Computed values

According to GGA-PBEsol, a neutral Pd vacancy (V_Pd) in Ni2Pd2Co (I4/mmm, #139) (periodic cell with 25 atoms) has a density of states within about 0.4 eV of the Fermi energy of 1.369 states/eV per atom, a spin polarization near the Fermi level of -67.36 %, a total spin moment m_s of the cell of 19.32 μ_B and a max. atomic spin moment m_s of 1.977 μ_B.

According to r²SCAN, Sn2Pb3S4Se(100) (I4mm, #107) (6.2 Å thick film) (remark: doubtful: the cells may differ in a second way, such as a distortion that only some of them made, so their differences needn't come from the stated change) has an ionization energy of 4.28 eV.

According to PET-MAD-S 1.6 (machine-learned potential), AlCd2AgSe4(100) (I-42m, #121) (12.0 Å thick film) has a surface energy γ of 0.58 J/m^2.

At the SevenNet-0 (machine-learned potential) level, the (11-20) surface of PdNi3In6 (P3m1) (8.8 Å film) shows a surface energy γ of 0.60 J/m^2.

At the GGA-PBEsol level, wurtzite CdO(11-20) (14.5 Å thick film) shows an ionization energy of 5.91 eV.

At the LDA level, In2SbSe (C2/m, #12) shows a computed electronic band gap of 0.00 eV.

At the GGA-PBEsol level, Co7Ta6 mu phase(10-11) (8.2 Å thick film) shows a density of states within about 0.2 eV of the Fermi energy of 1.433 states/eV per atom.

According to PET-OMat-S (machine-learned potential), Mg2Zn3SSe4 (R3m) (remark: without LO-TO splitting) has a highest optical phonon frequency at Γ of 325 cm^-1.

At the HSE12s level, PbCu6Pt2Sr4As7 (Cm, #8) (mid pair) (remark: doubtful: it includes the strain energy of another functional's geometry) shows a binding energy E_b of the defect pair (negative for attraction) of 0.094 eV.

According to GGA-PBEsol, HgCd2Se2Te(010) (Cm, #8) (4.4 Å thick film) has a computed electronic band gap of 1.66 eV.

According to GGA-PBEsol, a neutral H interstitial (H_i) in Al8P6AsSb (Amm2, #38) (32-atom cell, chemical potentials of the pure elements) has a formation enthalpy of 1.72 eV.

At the HSE12 level, Ba2PoMnO6(110) (Fm-3m, #225) (11.6 Å thick film) (remark: not the ground state) shows a CBM depth below vacuum of 3.70 eV.

According to PET-MAD-S 1.6 (machine-learned potential), SnCu4GeTe6 (Cm, #8) has a G_VRH of 20.84 GPa, an E_VRH of 55.06 GPa, a highest phonon frequency at q = 0 for the cell used in the calculation of 207.5 cm^-1, an energy relative to the composition-weighted average of Cu2SnTe3 and Cu2GeTe3 in their Cm forms of 2.675 meV/atom, a Poisson's ratio ν_H in the Hill approximation of 0.321 and a longitudinal acoustic velocity (polycrystalline average) of 3.624 km/s.

At the r²SCAN level, NbTl2CsTe4(001) (I-42m, #121) (9.0 Å thick film) shows an ionization energy of 5.51 eV.

At the vdW-DF-cx level, a (0001) film of Ba (about 14 Å thick, with Sr for the outermost Ba) shows an E_vac − E_F of 0.92 eV.

At the r²SCAN level, PdCo8 (I4/mmm, #139) shows a lattice parameter along the a axis of 7.587 Å and a cell parameter along the c axis of 3.549 Å.

At the GGA-PBEsol level, a neutral vanadium vacancy (Vac_V) in WV3Ta2 (R-3m, #166) (24-atom cell, chemical potentials of the pure elements) shows a formation enthalpy of 3.50 eV.

According to GGA-PBEsol, Fe2Ti4As3 (Amm2, #38) has a B_0 of 168 GPa.

At the GGA-PBEsol level, TiInAgS3 (Cmcm, #63) (remark: without LO-TO splitting) shows a highest optical phonon frequency at Γ of 363 cm^-1.

According to GGA-PBEsol, ZnCd3SSeTe2 (Pm) has a formation energy per atom of -0.46 eV/atom.

At the r2SCAN+SOC level, C incorporated on the O sublattice (C_O) (6-fold site) in Ta2SrBa3O9 (P-3m1, #164) (dopant: C, 11.1%) (remark: doubtful: differences from other cells or methods may come from unequal k-meshes, smearings or other settings) shows a max. atomic spin moment m_s of 0.765 μ_B.

At the rVV10 level, MnCa2Br6 (C2/m, #12) (remark: without LO-TO splitting) shows a highest optical phonon frequency at Γ of 239 cm^-1.

At the HSE level, the (11-20) surface of CsLaTe2 (R-3m) (14.1 Å film) shows a surface energy γ of 0.40 J/m^2.

At the r²SCAN level, trigonal InNa3Cl6(0001) (18.5 Å thick film) shows a CBM depth below vacuum of 4.44 eV.

At the HSE level, neutral Au on the Sb site (Au_Sb) in SnAuSb2 (I-42d, #122) (periodic cell with 32 atoms) shows a density of states within about 0.4 eV of the Fermi energy of 0.389 states/eV per atom.

At the r2SCAN+rVV10 level, As incorporated on the Sb sublattice (As_Sb) (5-fold site) in Ni4PtLa2Sb3 (C222, #21) (on 1 of 9 sublattice sites) shows a substitution energy E_sub of -0.64 eV.

According to HSE, Cr incorporated on the Mo sublattice (Cr_Mo) (site 4 of 5) in Mo5NbTi (Fmm2, #42) (dopant: Cr, 10%) has a density of states within about 0.4 eV of the Fermi energy of 0.620 states/eV per atom.

According to r²SCAN, the (010) surface of NbRh (P21/m) (11.4 Å film) has a surface energy γ of 2.44 J/m^2.

At the r²SCAN level, V2Ta3C5(100) (C2/m, #12) (4.4 Å thick film) shows a surface energy γ of 3.68 J/m^2.

At the GGA-PBEsol level, WZnN2 (P63/mmc, #194) shows an elastic stiffness c33 of 486.4 GPa, an elastic stiffness c44 of 58.35 GPa, a Poisson's ratio ν_H in the Hill approximation of 0.319, a longitudinal acoustic velocity (polycrystalline average) of 6.125 km/s, a speed of sound (shear waves, polycrystal) of 3.158 km/s and a Debye temperature from elastic constants of 493.0 K.

According to GGA-PBEsol, Hf incorporated on the Ti sublattice (Hf_Ti) in IrTiSi (Pnma, #62) (dopant: Hf, 12.5%) has a density of states within about 0.4 eV of the Fermi energy of 0.623 states/eV per atom.

According to rVV10, an isolated sheet of Pt3VS2Se6 (Pm, #6) (1-layer-thick film) has a CBM depth below vacuum of 5.13 eV.